First-principles data

compound & system & functional & remark & indium-115 quadrupolar coupling C_Q [MHz] \\
\hline
InGaZnO₄ in the amorphous phase & In atom (bonded to 5 O and 1 H; to 6 O without the defect; 2.37 Å from the defect) at an O vacancy holding one H (charge +1; as H on metal; the missing O was bonded to 3 In and 1 Ga; nearest metals Ga at 1.9 Å, In at 2.2 Å, In at 2.4 Å, In at 2.6 Å and Ga at 3.6 Å) & HSE06 on r²SCAN geometries & such values missed their lab check, which had only other elements; a learned potential made the glass & 302 \\